At the PBE+D3(BJ) level, a neutral aluminum monovacancy in ordered AlAs₀.₅Sb₀.₅ (P4̄m2, No. 115) (32-atom cell, from the pure elements) (remark: doubtful: it includes the strain energy of another functional's geometry) shows an energy of formation of 2.74 eV.
According to PET-OMat-S (machine-learned potential), a neutral carbon-on-nitrogen antisite defect in CNZr₃ (R3c, No. 161) (30-atom cell, from the pure elements) has an energy of formation of 2.03 eV.
According to LDA, a neutral O interstitial in rock-salt ZrN (Fm-3m) (32-atom cell, Zr-rich) (remark: doubtful: it includes the strain energy of another functional's geometry) has an energy of formation of -0.86 eV.
According to r2SCAN+rVV10, a neutral sulfur monovacancy (site 1 of 4) in TaMo₃S₈ (tantalum molybdenum sulfide) (Pmm2, No. 25) (24-atom cell, from the pure elements) has an energy of formation of 3.52 eV.